* O2 interstitial in amorphous InGaZnO4 with a low mass density of 5.53 g cm⁻³, void-adjacent site where it sits as triplet O2 in charge state 0, one O not bonded to any metal, the other bonded to Zn at 2.28 Å: DD-PBE0 (remark: a learned potential made the glass; not checked against measurements, and a related check on crystals missed; one site in one model) (0/-2) defect level below the bottom of the conduction band 0.93 eV, (0/-1) defect level below the bottom of the conduction band 1.28 eV, (-1/-2) defect level below the bottom of the conduction band 0.58 eV